DFT results

compound & symmetry & case & functional & result & observed \\
\hline
trigonal Ba$_{2}$W$_{3}$S$_{8}$ & #150 & - & r2SCAN+rVV10 & magnetic moment 0.00 μB/atom & - \\
monoclinic Ba$_{24}$Sb$_{7}$(BO$_{3}$)$_{8}$Cl & #8 & - & HSEsol & calculated band gap 0.64 eV & - \\
La2PtSi2 & C2/m & - & r2SCAN & bulk modulus B 79 GPa & - \\
hexagonal rhodium monotelluride & #194 & ISPIN = 1 & r2SCAN+rVV10 & volumetric mass density 9.70 g/cm^3; cohesive energy 4.52 eV atom⁻¹; N(E$_{F}$) 0.57 per eV per atom & - \\
orthorhombic W$_{3}$TcSi$_{8}$ & #63 & - & r2SCAN & modulus of rigidity 186 GPa; modulus of elasticity 439 GPa & - \\
trigonal W$_{18}$MoS$_{35}$ & #156 & - & r2SCAN+rVV10 & formation energy per atom -0.82 eV atom⁻¹ & - \\
monoclinic ScHf$_{4}$Ir$_{2}$Cu$_{3}$Sn$_{5}$ & #5 & neutral Cu vacancy defect & r2SCAN & total magnetic moment change ΔM upon vacancy formation 0.00 μB & - \\
cubic La$_{3}$In$_{2}$Ga$_{3}$O$_{12}$ & #230 & - & r2SCAN & modulus of rigidity 65 GPa; modulus of elasticity 171 GPa & - \\
MnGa15As15Se & Cm & - & HSE06 & calculated band gap 0.00 eV & - \\
orthorhombic TaIr$_{2}$ & #65 & - & r2SCAN & average volume per atom 15.2 Å³/atom & - \\
trigonal NaAl$_{3}$Si$_{2}$F$_{18}$ & #164 & - & r2SCAN & bulk modulus B 29 GPa & - \\
trigonal lithium hexafluorostannate & #162 & - & r2SCAN+rVV10 & volumetric mass density 4.35 g/cm^3; energy relative to competing phases -83 meV per atom; cohesive energy 4.34 eV atom⁻¹ & - \\
cubic Os$_{2}$VGa(3 3 1) surface & #225 & - & r2SCAN & electron work function 4.54 eV & - \\
orthorhombic Cs$_{2}$Hg$_{3}$C$_{22}$ & #65 & - & r2SCAN & volumetric mass density 4.96 g/cm^3; cohesive energy 6.33 eV atom⁻¹; N(E$_{F}$) 0.245 per eV per atom & - \\
6H-carborundum & - & - & evGW0 from r2SCAN & smallest direct gap from eigenvalue self-consistent GW0 4.58 eV & SiC (cubic, F-43m): smallest direct gap = 6.0 eV (300 K) \\
monoclinic Ni$_{2}$SnTe$_{2}$Se & #4 & - & r2SCAN & formation energy per atom -0.24 eV atom⁻¹ & - \\
triclinic La$_{16}$AgNi$_{7}$O$_{32}$ & #2 & - & r2SCAN+U & average volume per atom 13.9 Å³/atom & - \\
hexagonal Co$_{5}$Si & #194 & - & r2SCAN & maximum magnetic moment on an individual atom 1.90 μB; magnetic polarization J 1.38 T; magnitude of the spin polarization at the Fermi level 59 %; energy gain of the FM state over the most stable alternative spin configuration 30 meV per magnetic atom & - \\
orthorhombic CuSiAsS & #31 & interstitial H atom & the study of a defect (r2SCAN, against HSE06's band edges) & E$_{f}$(defect) at E$_{F}$ = (E$_{V}$ + E$_{C}$)/2 for the most favorable chemical potentials 1.65 eV & - \\
orthorhombic RhPd$_{2}$As$_{6}$ & #61 & - & r2SCAN & magnetic moment 0.00 μB/atom & - \\
orthorhombic GePBr & #62 & - & r2SCAN & magnetic moment 0.00 μB/atom & - \\
tetragonal CaCu$_{2}$SiS$_{4}$(0 0 1) surface & #121 & - & RPBE & RPBE adsorption energy of H 1.30 eV & - \\
triclinic AuSc$_{23}$Se$_{24}$S$_{24}$ & #1 & - & HSE06 & calculated band gap with SOC 1.16 eV & - \\
BiAlB$_2$O$_6$ & P6$_3$/m, hexagonal & neutral oxygen vacancy, O-rich & r2SCAN & formation energy 6.08 eV & - \\
wurtzite MgSe & P63mc & - & HSE06 & calculated direct gap E$_{g}$^dir 3.68 eV; calculated band gap with SOC 3.56 eV & MgSe (zinc blende, F-43m): band gap = 4.05 eV (300 K); MgSe (zincblende, F-43m): band gap = 4.0 eV \\
hexagonal PtGa & #194 & - & r2SCAN & volumetric mass density 13.56 g/cm^3; energy relative to competing phases 119 meV per atom; cohesive energy 4.85 eV atom⁻¹; N(E$_{F}$) 0.23 per eV per atom & - \\
rhombohedral Ba$_{3}$Ge$_{2}$Te$_{6}$(01-15) surface & #167 & - & r2SCAN & surface energy σ 0.30 J m⁻² & - \\
half-Heusler ThPtSn & - & - & r2SCAN & formation energy per atom -1.18 eV atom⁻¹ & - \\
orthorhombic Pb$_{2}$ZnSi$_{2}$O$_{7}$ & #70 & - & DD-r2SCANH with spin-orbit coupling & calculated band gap 5.36 eV & - \\
Mg2AlSbO6 & R3 & - & r2SCAN & bulk modulus B 173 GPa & - \\
Hf(CO3)2 & P21/c & - & r2SCAN & formation energy per atom -2.17 eV atom⁻¹ & - \\
monoclinic GaZr$_{4}$C$_{2}$S$_{4}$(0 0 1) surface & #10 & - & r2SCAN & electron work function 4.92 eV & - \\